DFT results

compound & case & theory & remark & initial-state chemical shift of the Ga 1s binding energy from its mean in the defect-free film [eV] & change in the atom's initial-state Ga 1s binding energy on introducing the defect [eV] \\
\hline
amorphous indium gallium zinc oxide with an atomic ratio of In:Ga:Zn = 1:3:2 & Ga atom (bonded to 4 O; 3.66 Å from the defect) at an O vacancy holding two H (charge +2; as one H on metal and a hydroxyl; the missing O was bonded to 2 Ga and 1 Zn; nearest metals Ga at 1.9 Å, Ga at 2.0 Å, Zn at 2.9 Å, Ga at 3.3 Å and Ga at 3.3 Å) & r²SCAN & not checked against measurements; a learned potential made the glass; without the cell's charged background, about 0.2 eV higher per unit of positive charge; with the core hole its sign may differ & 0.39 & 0.16 \\